[r²SCAN] amorphous In-Ga-Zn-O (In:Ga:Zn = 3:2:1), O atom (bonded to 3 In and 1 Ga; 3.65 Å from the defect) at an O vacancy (charge 0; the missing O was bonded to 3 In and 1 Ga; nearest metals In at 1.9 Å, In at 2.1 Å, In at 2.4 Å, Ga at 2.4 Å and Ga at 3.7 Å) (remark: such values missed their lab check; a learned potential made the glass; it may ionize in a larger cell): quadrupole coupling C_Q of ¹⁷O = 5.42 MHz, field-gradient asymmetry η = 0.39